* GePbTe$_{2}$Tl$_{2}$, isolated sheet, uniaxial ε = -2.4% along the shortest lattice translation: PBEsol (remark: doubtful) density of electronic states g(E) within roughly 0.2 eV on either side of the Fermi level 0.034 states/eV per atom
* FeO$_{3}$Sb (R3c), without spin polarization: PW91 density of electronic states g(E) within roughly 0.2 eV on either side of the Fermi level 0.747 states/eV per atom
* aluminum antimonide (R-3m): PBEsol density of electronic states g(E) within roughly 0.2 eV on either side of the Fermi level 0.529 states/eV per atom, mean Fermi velocity ⟨v$_{F}$⟩ 13.42 10⁵ m/s
* NbCoSi (P-62m), +1.12% shear strain between [0001] and [1-100]: SCAN density of electronic states g(E) within roughly 0.2 eV on either side of the Fermi level 0.707 states/eV per atom